Simulation summary

We ran DFT (r2SCAN) on VMo<sub>3</sub>Ga<sub>2</sub>C<sub>2</sub>(11-20) (space group P3m1, no. 156) (6.0 Å film) and found that its WF is 3.93 eV.
We ran hybrid DFT (HSE06) on Ta<sub>4</sub>WCr(110) (space group P4/mmm, no. 123) (4.5 Å film) and found that its WF is 4.69 eV.